DFT results

1. an O vacancy near the interface of SiO2 on 4H-SiC(11-20), 4.7 Å into the amorphous SiO2 from interface 2, at a site bonded to 2 Si: DFT (r2SCAN) (remark: one site in one model; not converged with the cell's size; the same calculation in HSE06 missed its lab check) Fermi level above the 4H-SiC VBM at which charge states +2 and 0 have equal formation energy 0.33 eV